First-principles data

BEEF-vdW gives an Ag$_{\mathrm{Hg}}$ center (next to 2 Se and 2 Te) in triclinic Hg$_2$Cd$_3$Se$_4$Te (P1) (on 1 of 6 sublattice sites) a substitution energy E$_{sub}$ of 0.44 eV. optB88-vdW predicts that a Zn$_{\mathrm{Pd}}$ center (4-fold site) in orthorhombic Sn$_4$IrPd$_3$La$_2$ (C222) (on 1 of 9 sublattice sites) (remark: doubtful: it includes the strain energy of another functional's geometry) has a substitution energy E$_{sub}$ of 0.87 eV. LDA predicts that an In$_{\mathrm{Zn}}$ center in tetragonal Zn$_2$Ni$_6$N (P4/mmm) (on 1 of 8 sublattice sites) (remark: doubtful: it includes the strain energy of another functional's geometry) has a substitution energy E$_{sub}$ of 0.30 eV. MACE-MPA-0 (machine-learned potential) predicts that Sb substituting for Ge in SrMgGe (Pnma) (1 in 8) has a substitution energy E$_{sub}$ of -0.62 eV. AM05 gives a Zr$_{\mathrm{Nb}}$ center (site 2 of 5) in trigonal Al$_2$Nb$_5$TiC$_4$ (P3m1) (on 1 of 20 sublattice sites) (remark: doubtful: it includes the strain energy of another functional's geometry) a substitution energy E$_{sub}$ of -0.25 eV. SevenNet-0 (machine-learned potential) predicts that a Pd$_{\mathrm{Si}}$ center in orthorhombic Si$_2$N$_2$O (Cmc2$_1$) (on 1 of 24 sublattice sites) has a substitution energy E$_{sub}$ of 7.44 eV. SevenNet-0 (machine-learned potential) predicts that Fe substituting for In (next to 2 N and 2 P) in In3NP2 (I-4m2) (1 in 15) has a substitution energy E$_{sub}$ of 0.49 eV. r2SCAN+rVV10 predicts that a Zn$_{\mathrm{Al}}$ center (site 2 of 2) in orthorhombic Al$_3$Ga$_2$N$_5$ (Imm2) (on 1 of 15 sublattice sites) has a substitution energy E$_{sub}$ of 4.76 eV. PBEsol gives a Ga$_{\mathrm{Pb}}$ center in monoclinic PbLiBr$_3$ (P2$_1$/m) (on 1 of 6 sublattice sites) (remark: doubtful: it relaxed to a cell whose proportions differ from the given one's by over 8%) a substitution energy E$_{sub}$ of 1.28 eV. r²SCAN gives a Ga$_{\mathrm{As}}$ center in tetragonal Ni$_5$ZrAs (P4/mmm) (on 1 of 4 sublattice sites) a substitution energy E$_{sub}$ of 0.20 eV. LAK predicts that Pb substituting for In in MgInAlTe4 (I-4) (1 in 5) (remark: doubtful: it includes the strain energy of another functional's geometry) has a substitution energy E$_{sub}$ of 1.24 eV. AM05 predicts that a Se$_{\mathrm{P}}$ center in orthorhombic AuK$_2$P (Cmcm) (on 1 of 8 sublattice sites) (remark: doubtful: it includes the strain energy of another functional's geometry) has a substitution energy E$_{sub}$ of -0.31 eV. r2SCAN+D3(BJ)-ATM predicts that Se substituting for P in Zn3PBrI2 (Pm) (1 in 4) (remark: doubtful: it includes the strain energy of another functional's geometry) has a substitution energy E$_{sub}$ of 0.85 eV. PBEsol gives a Cu$_{\mathrm{Ag}}$ center in tetragonal SnAgY$_2$ (P4/mmm) (on 1 of 8 sublattice sites) a substitution energy E$_{sub}$ of 0.42 eV. r²SCAN gives a Sr$_{\mathrm{Ba}}$ center in tetragonal Al$_4$Au$_4$Ba$_3$ (I-42m) (on 1 of 9 sublattice sites) (remark: doubtful: it includes the strain energy of another functional's geometry) a substitution energy E$_{sub}$ of -0.15 eV. r2SCAN+rVV10 gives a Co$_{\mathrm{Pt}}$ center in orthorhombic Zn$_4$AuPtLa$_2$ (Amm2) (on 1 of 4 sublattice sites) a substitution energy E$_{sub}$ of 2.45 eV. AM05 predicts that a Tl$_{\mathrm{Al}}$ center (site 2 of 4) in rhombohedral Al$_8$MgSr$_3$ (R3m) (on 1 of 32 sublattice sites) (remark: doubtful: it includes the strain energy of another functional's geometry) has a substitution energy E$_{sub}$ of 0.15 eV. SevenNet-l3i5 (machine-learned potential) gives an O$_{\mathrm{N}}$ center (site 1 of 3) in orthorhombic Zr$_4$Hf$_2$CN$_5$ (Pmmm) (on 1 of 20 sublattice sites) a substitution energy E$_{sub}$ of -1.22 eV. PET-MAD-S 1.6 (machine-learned potential) gives Ta substituting for Zr in ScZrBi (I4/mmm) (1 in 10) a substitution energy E$_{sub}$ of 0.92 eV. PBEsol gives a C$_{\mathrm{Si}}$ center in orthorhombic ZnCu$_2$SiSe$_4$ (on 1 of 4 sublattice sites) a substitution energy E$_{sub}$ of 3.80 eV. LDA predicts that Si substituting for Al (next to 2 Al, 4 B and 8 Fe) in Fe4Al3B2 (P4/mmm) (1 in 12) has a substitution energy E$_{sub}$ of 0.00 eV. rev-vdW-DF2 gives a Sn$_{\mathrm{Ti}}$ center in Ruddlesden–Popper Ti$_2$Sr$_3$O$_7$ (on 1 of 8 sublattice sites) (remark: doubtful: it includes the strain energy of another functional's geometry) a substitution energy E$_{sub}$ of 5.94 eV. r2SCAN+D3(BJ) gives Si substituting for Mg in MgGeP2 (I-42d) (1 in 8) a substitution energy E$_{sub}$ of 2.62 eV. r²SCAN predicts that a Te$_{\mathrm{Se}}$ center (next to 1 Ca and 3 Mo) in rhombohedral Mo$_6$CaSe$_8$ (R-3) (on 1 of 16 sublattice sites) has a substitution energy E$_{sub}$ of 1.08 eV. LDA gives a Sb$_{\mathrm{Ga}}$ center (site 1 of 2) in hexagonal Ga$_2$S$_3$ (P6$_1$) (on 1 of 12 sublattice sites) (remark: doubtful: it includes the strain energy of another functional's geometry) a substitution energy E$_{sub}$ of 2.11 eV. PET-OMAD-S (machine-learned potential) predicts that a Cd$_{\mathrm{In}}$ center in trigonal In$_3$Rh$_2$La$_3$ (P31m) (on 1 of 9 sublattice sites) has a substitution energy E$_{sub}$ of 0.25 eV. HSE06 predicts that a Co$_{\mathrm{Pt}}$ center (site 1 of 2) in monoclinic PtRh$_2$Y (C2/m) (on 1 of 9 sublattice sites) has a substitution energy E$_{sub}$ of 1.31 eV. HSE06 predicts that an Al$_{\mathrm{Pt}}$ center (next to 6 Pt and 6 Rh) in monoclinic Pt$_7$Rh$_5$ (C2/m) (on 1 of 21 sublattice sites) has a substitution energy E$_{sub}$ of -3.42 eV. r2SCAN+SOC gives a Se$_{\mathrm{Te}}$ center in trigonal PdTe$_2$ (P-3m1) (on 1 of 36 sublattice sites) (remark: doubtful: it includes the strain energy of another functional's geometry) a substitution energy E$_{sub}$ of 0.10 eV. r²SCAN predicts that a Se$_{\mathrm{S}}$ center (next to 1 Hf, 1 Sn and 1 Zr) in monoclinic Sn$_2$ZrHfS$_8$ (C2/m) (on 1 of 16 sublattice sites) has a substitution energy E$_{sub}$ of 0.29 eV. LDA gives a Pb$_{\mathrm{Ti}}$ center in C15 Co$_2$Ti (on 1 of 8 sublattice sites) (remark: doubtful: it includes the strain energy of another functional's geometry) a substitution energy E$_{sub}$ of 2.06 eV. r2SCAN+rVV10 gives a Si$_{\mathrm{Ga}}$ center (next to 4 N) in hexagonal Ga$_3$N$_2$As (P6$_3$mc) (on 1 of 24 sublattice sites) (remark: doubtful) a substitution energy E$_{sub}$ of 0.46 eV.